Calculated properties

At the PET-OMat-S (machine-learned potential) level, a neutral missing scandium atom (v_Sc) in Al5Mn2Sc (I4/mmm) (32-atom cell, chemical potentials of the pure elements) shows an energy of formation of 2.28 eV.
According to DFT (r2SCAN), MoHfGe (P31m) has a unit-cell edge length a of 7.141 Å and a cell length c of 3.482 Å.
According to DFT (PBEsol), In substituting for Pb in BaCaPb (Pnma) (1 in 8) (remark: doubtful) has a net magnetic moment of the simulation cell (spin only) of 0.248 Bohr magnetons and a maximum site-projected spin moment of 0.039 Bohr magnetons.
According to hybrid DFT (HSE06), a (110)-oriented surface of SnInI3 (C2/m) (8.6 Å thin film) has a mean nearest-neighbor separation of 2.973 Å, a slab thickness between the outermost nuclei of 7.406 Å and a shortest nearest-neighbor distance of 2.889 Å.
According to DFT (PBEsol), a (100)-oriented surface of NiRuW2 (I4/mmm) (3.8 Å thin film) has a WF of 4.50 eV.
According to DFT (PBEsol), a (100)-oriented surface of FeNb5 (Cmmm) (9.1 Å thin film) has a density of states within about 0.2 eV of the Fermi energy of 1.107 states/eV per atom, a spin polarisation of the electronic states near the Fermi level of -0.91 % and a maximum site-projected spin moment of 0.935 Bohr magnetons.
At the DD-RSH-CAM level, rhodium incorporated on the tungsten sublattice (Rh_W) in 2H-WS2 (substituted fraction x = 1/8) (remark: doubtful) shows a computed widest band gap in the vicinity of the Fermi level of 0.239 eV, a computed highest occupied to lowest unoccupied eigenvalue gap of 0.000 eV, a net magnetic moment of the simulation cell (spin only) of 1.003 Bohr magnetons and a maximum site-projected spin moment of 0.388 Bohr magnetons. Experimentally, undoped WS2 (layer-type, P63/mmc) has a band gap of 1.35 eV.
According to DFT (PBEsol), a slab model of the (010) surface of Ag3Pt (approximately 8 Å thick, {110} in cubic notation, with cadmium replacing the outermost silver) has a WF of 4.09 eV.
At the mBEEF level, Cd substituting for Sb (site 1 of 2) in hexagonal GeSb4Te7 (P-3m1) (1 in 16) (remark: doubtful: it includes the strain energy of another functional's geometry) shows an energy of substitution of -0.22 eV.
At the DFT (PBEsol) level, Pt substituting for Ir in IrNi2 (I4/mmm) (20% Pt) shows a density of states within about 0.4 eV of the Fermi energy of 1.728 states/eV per atom and a spin polarisation of the electronic states near the Fermi level of -5.96 %.
At the hybrid DFT (HSE06) level, the (11-20) surface of SrPtAs (P-6m2) (10.6 Å film) (remark: doubtful: it includes the strain energy of another functional's geometry) shows a surface energy γ of 0.92 J/m2.
At the r2SCAN+SOC level, a (100)-oriented surface of Sn6AuPdSb2 (C2) (5.8 Å thin film) (remark: doubtful: the cells may differ in a second way, such as a distortion that only some of them made, so their differences needn't come from the stated change) shows a WF of 3.98 eV.
According to DFT (PBEsol), a (001)-oriented surface of AlPd8Fe2 (C2/m) (17.4 Å thin film) has a surface energy γ of 2.07 J/m2.
According to MACE-MPA-0 (machine-learned potential), Pb3SSe2 (P-3m1) has a formation energy from the elements of -0.56 eV per atom.
At the DFT (r2SCAN) level, scandium incorporated on the strontium sublattice (Sc_Sr) in orthorhombic CuSrO2 (substituted fraction x = 1/8) shows an energy of substitution of -0.79 eV.
According to OFR2, CdSrAsI (R-3m) has a computed band gap of 0.84 eV.
At the DFT (r2SCAN) level, a neutral missing zinc atom (v_Zn) in In2ZnSe4 (P-42m) (cell size N_atoms = 28) shows a net magnetic moment of the simulation cell (spin only) of 2 Bohr magnetons and a maximum site-projected spin moment of 0.348 Bohr magnetons.
According to WC, the (010) surface of La2NiAu2 (C2/m) (8.0 Å film) has a WF of 2.83 eV.
At the TM level, SnSeS (Pc) shows a m_e* of 0.26 mₑ.
At the DFT (PBEsol) level, a neutral missing gallium atom (v_Ga) (5-fold site) in SnGa2ZnSr (Imm2) (25-atom cell, chemical potentials of the pure elements) shows an energy of formation of 1.03 eV.
According to HSE12s, a (10-10)-oriented surface of NiAs-type NiPo (14.4 Å thin film) has a density of states within about 0.2 eV of the Fermi energy of 0.430 states/eV per atom.
According to DFT (PBEsol), P substituting for Se in NaHSe (Ama2) (1 in 16) has a computed highest occupied to lowest unoccupied eigenvalue gap of 0.435 eV.
At the HISS level, Co2MnGe (Fm-3m) shows a density of states within about 0.4 eV of the Fermi energy of 0.474 states/eV per atom, a spin polarisation of the electronic states near the Fermi level of -41.89 % and a maximum site-projected spin moment of 3.756 Bohr magnetons. In experiments on it, the ordered moment is 3.6 μB (L21, for Mn).
At the hybrid DFT (HSE06) level, titanium incorporated on the niobium sublattice (Ti_Nb) in ZnNbSc2 (P4/mmm) (substituted fraction x = 1/8) (remark: doubtful: the average over energy may be far from the value at the Fermi level itself, and can even change the other way) shows a density of states within about 0.4 eV of the Fermi energy of 0.628 states/eV per atom.
At the rMS-RPBEl level, Cs4H3Br (Pmmm) (remark: doubtful: it includes the strain energy of another functional's geometry) shows a formation energy from the elements of -0.54 eV per atom.
According to DFT (PBEsol), Ti substituting for Mn in Rb2MnF5 (P4/mmm) (1 in 4) (remark: doubtful: the moment doesn't fit the electron count, so bands are partly filled on this k-mesh) has a net magnetic moment of the simulation cell (spin only) of 4.321 Bohr magnetons and a maximum site-projected spin moment of 3.731 Bohr magnetons.
At the r2SCAN+D3(BJ)-ATM level, LaIr2Zn2B (P4/mmm) shows a density of states within about 0.4 eV of the Fermi energy of 0.263 states/eV per atom.
According to DFT (r2SCAN), a (11-20)-oriented surface of BiIn3Au3Sb2 (P3m1) (4.6 Å thin film) has a WF of 4.37 eV.
According to DFT (r2SCAN), bismuth incorporated on the tellurium sublattice (Bi_Te) (next to 3 Cd and 1 Zn) in Zn4CdSe2Te3 (Cm) (substituted fraction x = 1/9) (remark: doubtful: the moment doesn't fit the electron count, so bands are partly filled on this k-mesh) has a net magnetic moment of the simulation cell (spin only) of 0.556 Bohr magnetons and a maximum site-projected spin moment of 0.123 Bohr magnetons.
At the DFT (r2SCAN) level, a neutral missing oxygen atom (v_O) (next to 2 In, 1 Mg and 1 Zn) in In4ZnMgO8 (R3m) (28-atom cell, chemical potentials of the pure elements) shows an energy of formation of 4.56 eV.
According to EAM (force field), Cu3Ag5 (Pmm2) has a K_0 of 114 GPa.
At the DFT (r2SCAN) level, Zn4Pt3La2Mg (C222) shows a density of states within about 0.4 eV of the Fermi energy of 0.499 states/eV per atom.